compound; system; theory; remark; result
O-precovered Ru(0001) (0.25 ML, hcp sites, 2×2); "O atom (bonded to C and Hf; one of 2 alike) of intact adsorbed Hf(OMe)4, coverage = 0.99/nm2"; PBEsol ΔSCF on r²SCAN+rVV10 geometries; not checked against measurements; core-level O 1s binding-energy shift (relative to O bonded to C and Hf in gaseous Hf(OMe)4, after adding the adsorbate-free surface's work function) -0.54 eV
(101) face of alpha-cristobalite SiO2 carrying 4.9 hydroxyls per square nanometre as single silanols; "O atom (in a molecule with no bond to the surface; bonded to C and Hf; accepting an H bond from O) of intact adsorbed Hf(MeCp)2Me(OMe), coverage = 0.61/nm2"; r²SCAN ΔSCF on r²SCAN+rVV10 geometries; not checked against measurements; "core-level O 1s binding-energy shift (relative to O bonded to C and Hf in gaseous Hf(MeCp)2Me(OMe)) 0.38 eV; initial-state part of the O 1s shift (relative to O bonded to C and Hf in gaseous Hf(MeCp)2Me(OMe)) 0.95 eV; final-state (screening) part of the O 1s shift (relative to O bonded to C and Hf in gaseous Hf(MeCp)2Me(OMe)) -0.57 eV"
pristine NiAl (110) facet; O atom (bonded to N, and to Al of the surface) of intact adsorbed N2O, coverage = 1.08/nm2; RPBE ΔSCF on r²SCAN+rVV10 geometries; "not checked against measurements; at best metastable, as a reacted form is lower"; chemical shift of the oxygen 1s binding energy relative to oxygen bonded to nitrogen in N2O vapour, corrected by adding the work function of the adsorbate-free surface -6.46 eV
SiO2/strained-Si0.75Ge0.25(001) (in-plane lattice constant of Si); "O atom (bonded to 2 Si at 1.61 Å with an angle of 144°; 5.7 Å into the amorphous SiO2 from the interface) in a stack"; r²SCAN ΔSCF on HSE06 geometries; "atoms' shifts narrowly missed their lab check; one small model of the interface; the alloy is an ordered stand-in"; O 1s CLS vs. mean BE inside a-SiO2 -0.01 eV